First-principles data

| formula | space group | theory | result |
|---|---|---|---|
| tetragonal RbKZnO2 | No. 107 | SevenNet-l3i5 (machine-learned potential) | volume per atom 22.9 Å³ per atom |
| cubic CaBeSi | No. 216 | DFT-PBEsol | enthalpy of formation 0.05 eV atom⁻¹ |